According to PBEsol, the (100) facet of orthorhombic ordered Hf0.5Ti0.5Si (Pmn21, no. 31) (7.4 Å thin film) has a work function of 3.8 eV. According to PBE+D3(BJ), a 2D form of monoclinic Mo3TiS6Se2 (Cm, no. 8) (2-layer slab) (remark: doubtful) has a work function of 5.8 eV. According to r²SCAN, the (111) surface of fluorite CdF2 (Fm-3m) (12.5 Å film) has an ionisation energy of 8.6 eV. Experiment gives CdF2 (Fm-3m) an ionisation energy of 11.7 eV (photoemission threshold, UPS). At the LDA level, the (001) facet of monoclinic Sn4Ni3 (C2/m, no. 12) (5.1 Å thin film) shows a work function of 4.6 eV. At the PBEsol level, the (11-20) facet of LiNbO3-type TaLiO3 (7.7 Å thin film) shows an ionisation energy of 7.0 eV. At the PBEsol level, the Cu_Mg defect (site 4 of 4) in monoclinic ordered Mg0.5Zn0.5O (Cm, no. 8) (sublattice concentration 1/8) shows a total spin moment per cell of 1 Bohr magnetons and a max. atomic spin moment m_s of 0.563 Bohr magnetons. At the PBE level, a neutral C vacancy (next to 3 Si and 1 Sn) in Sn2Si3C4Ge (P3m1) (40-atom cell, from the pure elements) (remark: doubtful) shows a defect formation enthalpy ΔH_f of 1.2 eV. At the SevenNet-0 (machine-learned potential) level, the (100) surface of Ge4Si (C2/m) (17.1 Å film, hydrogen-capped) shows a surface energy γ relative to the bulk crystal and gas-phase H2 of 0.252 J m-2. According to PBE+D3(BJ), a 2D form of rhombohedral NiPtSe2 (R3m, no. 160) (2-layer slab) has a cleavage energy E_cl of 0.9 J m-2. According to SCAN, the neutral Hg_S defect in tetragonal ordered HgS0.5Se0.5 (P-4m2, no. 115) (32-atom supercell) (remark: doubtful) has a total spin moment per cell of 0.250 Bohr magnetons and a max. atomic spin moment m_s of 0.015 Bohr magnetons. At the PBEsol level, cubic AuCo3 (Pm-3m, no. 221) shows a bulk modulus of 214 GPa. According to PBEsol, the (10-10) facet of wurtzite AlP (6.7 Å thin film) has an ionisation energy of 5.8 eV. According to r²SCAN, Si7Sb (R-3m) (far pair) has a defect pairing energy (negative when pairing is favourable) of 0.046 eV. At the PBEsol level, orthorhombic ZrSrBaO4 (Cmcm, no. 63) shows a heat of formation of -3.2 eV/atom. At the PBEsol level, Zn2Ga3AlO8 (R-3m) shows a V/N of 10 Å3/atom. According to RPBE, the (100) facet of monoclinic MgGeO3 (C2/m, no. 12) (6.2 Å thin film) has a CBM depth below vacuum of 4.5 eV.